Q: What does hybrid DFT (HSE06) give for tetragonal BeO$_4$Zn$_3$ (I$\bar{4}$2m)?
A: The calculated band gap is 3.38 eV.

Q: What does r2SCAN+rVV10 give for Cs6Ga13Ge13As8 (F-43m)?
A: The calculated band gap is 0.00 eV.

Q: What does hybrid DFT (HSE06) give for monoclinic As$_2$Ga$_3$In$_3$Se$_6$ (Pm)?
A: The calculated band gap is 1.23 eV.

Task: estimate the DD-r2SCANH with spin-orbit coupling result for orthorhombic zinc uranate (Imma).
Answer: calculated band gap 3.66 eV